Simulation summary

1. the reaction CH2NH* → CHNH* + H* on Si-terminated ZrSi2(021) (axes c < a < b): optB88-vdW//rev-vdW-DF2 (remark: the same calculation in rev-vdW-DF2 missed its lab check) activation barrier from the adsorbed reactant 0.98 eV, energy of the transition state relative to the gas-phase reactant -0.93 eV
2. reaction Al(Me-amd)* → Al* + Me-amd* on Al-terminated θ-CuAl2(001) precovered with 10.9 Al per nm², 1.46 nm² cell, Me-amd: N,N'-dimethylacetamidinate: RPBE//rev-vdW-DF2 (remark: the surface itself rearranges; the saddle has no imaginary mode on a rigid slab) activation barrier from the adsorbed reactant 0.80 eV
3. cleavage of the N,N'-dimethylacetamidinate ligand from adsorbed AlH2(Me-amd) on Al/Sc-terminated Al3Sc(111) (both fragments remaining adsorbed), Me-amd: N,N'-dimethylacetamidinate: rev-vdW-DF2 (remark: this method missed its lab check; DFT didn't follow the whole path) activation barrier from the adsorbed reactant 0.31 eV, energy of the transition state relative to the gas-phase reactant -1.16 eV
4. the reaction CH3C(CH2)(CH3)N* → CH3C(CH2)CH3* + N* on Si-terminated Mo5Si3(110): optB88-vdW//rev-vdW-DF2 (remark: the same calculation in rev-vdW-DF2 missed its lab check) activation barrier from the adsorbed reactant 0.96 eV
5. SiF2I2* -> SiFI2* + F* on RhSi(011) with the MnP structure, Si-terminated, in the b < a < c setting: RPBE//rev-vdW-DF2 (remark: the path may rise further; only an estimate, as no saddle converged; further bonds break past the saddle; the reactant is unbound in this method, so this means little) activation barrier from the adsorbed reactant 0.35 eV
6. the reaction Co(EtCp)2* → Co(EtCp)* + (EtCp)* on Si-terminated CoSi2(111): optB88-vdW//rev-vdW-DF2 (remark: the same calculation in rev-vdW-DF2 missed its lab check; the saddle is mainly another motion than the bond's breaking) activation barrier from the adsorbed reactant 2.04 eV, energy of the transition state relative to the gas-phase reactant 0.09 eV
7. *CH2C(CH2)CHO → *CH2C(CH2)CO + *H over Ru(0001): optB88-vdW//rev-vdW-DF2 (remark: the same calculation in rev-vdW-DF2 missed its lab check) activation barrier from the adsorbed reactant 0.41 eV
8. the reaction Al(CH3)2ClI* → Al(CH3)2I* + Cl* on Al-terminated Al3Ti(110): RPBE//rev-vdW-DF2 (remark: a lower path, on which other bonds change too, may exist) activation barrier from the adsorbed reactant 0.74 eV
9. splitting of the IrCl adsorbate into iridium and chlorine adatoms on the silicon-terminated (011) face of IrSi (unit-cell edges b < a < c): RPBE//rev-vdW-DF2 activation barrier from the adsorbed reactant 0.36 eV
10. elementary step BC* → C* + B* over Rh(211): r2SCAN+rVV10//rev-vdW-DF2 (remark: the same calculation in rev-vdW-DF2 missed its lab check; the slab's lower magnetic state isn't used) activation barrier from the adsorbed reactant 0.57 eV
11. the reaction SiF3CH3* → SiF2CH3* + F* on Si-terminated NiSi2(111): RPBE//rev-vdW-DF2 (remark: the reactant is unbound in this method, so this means little) activation barrier from the adsorbed reactant 1.48 eV
12. *HCOOH → *COOH + *H over Ni(111): r2SCAN+rVV10//rev-vdW-DF2 (remark: the same calculation in rev-vdW-DF2 missed its lab check) activation barrier from the adsorbed reactant 0.44 eV, energy of the transition state relative to the gas-phase reactant -0.40 eV